{"compound": "Ge2Bi5", "space_group": "P-1", "method": "r2SCAN+rVV10", "net magnetization [μB per atom]": 0.00}
{"compound": "monoclinic Sn4Si", "space_group": "P2/m", "method": "DFT-r2SCAN", "ρ [g cm⁻³]": 5.20, "energy above the convex hull of competing phases [meV/atom]": 63, "atomisation energy per atom [eV/atom]": 3.48, "DOS(E_F) [per eV per atom]": 0.04}
{"compound": "RuB4", "space_group": "P42/nmc", "method": "DFT-r2SCAN", "shear elastic modulus [GPa]": 209, "Young's modulus E [GPa]": 513}
{"compound": "monoclinic Ta7B2", "space_group": "P2/m", "method": "DFT-r2SCAN", "ρ [g cm⁻³]": 15.56, "energy above the convex hull of competing phases [meV/atom]": 100, "atomisation energy per atom [eV/atom]": 7.88, "DOS(E_F) [per eV per atom]": 0.71}
{"compound": "LaCo2", "space_group": "I41/amd", "system": "(110) surface", "method": "DFT-r2SCAN", "E_vac − E_F [eV]": 3.22}
{"compound": "trigonal Mn4Fe2Ga3", "space_group": "P-3m1", "method": "r2SCAN+DMFT at 600 K with a fixed double counting", "magnetic-ion character at the poorer band edge in DMFT, set to 0 if gapless or if a wide band determines the gap [%]": 0.00, "site-averaged persistent magnetic moment μ_Mn in DMFT [μ_B]": 2.79}
{"compound": "Cs2TlMnBr3Cl3", "space_group": "I4/mmm", "method": "r2SCAN+rVV10", "largest site-resolved magnetic moment [μ_B]": 4.23, "magnetization [T]": 0.00, "E(lowest non-FM order) − E(FM) [meV per magnetic atom]": -41}
{"compound": "CaRu2O6", "space_group": "Pnma", "method": "DFT-r2SCAN", "volume per atom [Å^3/atom]": 11.6}
{"compound": "orthorhombic Zr5Al3C2", "space_group": "Cmcm", "method": "DFT-r2SCAN", "E_f [eV/atom]": -0.71}
{"compound": "monoclinic GeSi2O2", "space_group": "C2", "method": "DFT-r2SCAN", "ρ [g cm⁻³]": 3.07, "energy above the convex hull of competing phases [meV/atom]": 60, "atomisation energy per atom [eV/atom]": 5.53}
{"compound": "orthorhombic ThFe2B2", "space_group": "Cmmm", "method": "DFT-r2SCAN", "bulk modulus B_0 [GPa]": 136}
{"compound": "rhombohedral K3CaY3Te7", "space_group": "R3m", "method": "DFT-HSE06", "calculated direct band gap [eV]": 1.67, "bandgap calculated with spin–orbit coupling (SOC) [eV]": 0.84}